α-cristobalite SiO2(101) slab bearing 4.9 single silanols (≡Si-OH) per square nanometer of surface, band of the rock of CH3 bonded to C (mixed with the rock of CH2 bonded to C and O; the 3rd highest in wavenumber of 3 such; 3 modes per cell) at the reacting site after the step O-H* + Hf(OEt)4 → O-Hf(OEt)3* + EtOH, lateral cell size 1.6 nm²
functional: r2SCAN+rVV10
remark: not checked against measurements; the product may have lower forms
IR intensity per cell with the field normal to the surface: 0.5 km/mol

clean (100) face of silicon with p(2×2)-ordered buckled dimers, band of the antisymmetric N-C stretch of CH3 bonded to N (mixed with the rock of CH3 bonded to N; the 2nd highest in wavenumber of 3 such; one mode per cell) at the reacting site after the step HfCp(NMe2)3 → Hf(C5H5)(NMe2)2* + NMe2*, lateral cell size 1.2 nm²
functional: r2SCAN+rVV10
remark: not checked against measurements; the product may have lower forms
IR intensity per cell with the field normal to the surface: 8.0 km/mol

β-Si3N4(0001) with 6.0 NH2/nm² and 6.0 NH/nm², band of the symmetric N-H stretch of weakly hydrogen-bonded NH2 bonded to Si (7 modes per cell) at the reacting site before the step N-H* + HfI4 → N-HfI3* + HI, lateral cell size 1.5 nm²
functional: PBEsol
remark: not checked against measurements
IR intensity per cell with the field normal to the surface: 16 km/mol

amorphous InGaZnO4 with 6.9 OH per nm², band of the bend of OH bonded to Si (one mode per cell) at the reacting site after the step O-Si(SiCl3)Cl2* + H2O → O-Si(SiCl3)Cl(OH)* + HCl (earlier: Si2Cl6 binds at O-H and loses Cl as HCl; SiCl3 = trichlorosilyl), 1.2 nm² cell
functional: PBEsol
remark: not checked against measurements; one small patch, and a learned potential made the glass; another conformer than in r2SCAN+rVV10; the product may have lower forms; rough, from few k-points
IR band intensity per simulation cell (sum over both field directions parallel to the surface): 5.9 km/mol